Computed values

When a surface Si atom (bonded to O, Si and Ge, and to C of the adsorbate; 1.4 Å below the adsorbate-free surface's top heavy atom) beside reacted ZnEt2 (split into C2H5Zn (on Ge and O) and C2H5 (on Si)) on Si0.5Ge0.5(100) passivated with OH on the Si end and H on the Ge end of every dimer, switching sides from one dimer to the next in the row (coverage 0.82 × 10¹⁴ cm⁻²) is calculated with r²SCAN ΔSCF on r²SCAN+rVV10 geometries (remark: its lab check passed, but had no case like this; one random arrangement of the alloy; other products may be lower), the core-level Si 2p3/2 binding energy (from the vacuum level of the adsorbate-free surface, calibrated to one measured line) is 104.79 eV, the core-level Si 2p3/2 binding-energy shift (relative to the substrate's own line) is 1.16 eV, the initial-state part of the Si 2p3/2 shift (relative to the substrate's own line) is 0.59 eV and the final-state (screening) part of the Si 2p3/2 shift (relative to the substrate's own line) is 0.57 eV. We ran HSE06 ΔSCF on r²SCAN+rVV10 geometries on a surface Si atom (bonded to H and 3 N; 0.2 Å below the adsorbate-free surface's top heavy atom) beside reacted SiH3(NMe2) (split into C2H8NSi (on N and Si) and H (on Si)) on bare β-Si3N4(0001) (coverage 0.67 per nm²) (remark: its lab check passed, but had no case like this; the surface is metastable, as it has a lower form; other products may be lower) and found that its core-level Si 2p3/2 binding energy (from the vacuum level of the adsorbate-free surface, calibrated to one measured line) is 107.22 eV and its core-level Si 2p3/2 binding-energy shift (relative to the substrate's own line) is 0.41 eV. We ran HSE06 ΔSCF on r²SCAN+rVV10 geometries on a Si atom (bonded to 3 O and C, and to O of the surface) of intact adsorbed Si(nPr)(OMe)3 on hydroxylated anatase TiO2(001), with 4.7 terminal OH per nm² (coverage 0.78 per nm²) (remark: its lab check passed, but had no case like this; the real surface's full reconstruction is left out) and found that its core-level Si 2p3/2 binding energy (from the vacuum level of the adsorbate-free surface, calibrated to one measured line) is 107.50 eV.